First-principles data

DFT (r2SCAN) run on InGaZnO₄ (amorphous, quench rate = 270 K/ps), O atom (neighbours In at 2.09 Å (which has 5 O), In at 2.20 Å (6 O), In at 2.36 Å (5 O), In at 2.50 Å (6 O); 3.47 Å from the defect) at an O vacancy holding one H (charge 0; as H on metal; the missing O was bonded to 1 In, 1 Ga and 2 Zn; nearest metals Zn at 1.7 Å, In at 2.1 Å, Ga at 2.3 Å, Zn at 2.4 Å and In at 3.4 Å) (remark: not checked against measurements; a learned potential made the glass; it may ionize in a larger cell; this form is never the stable one in HSE06) finished: A_iso(¹⁷O) = -45.7 MHz, smallest-magnitude principal component of the oxygen-17 hyperfine interaction = -37.5 MHz, ¹⁷O hyperfine tensor eigenvalue of second-largest magnitude = -37.7 MHz, oxygen-17 principal hyperfine parameter A of largest magnitude = -62.0 MHz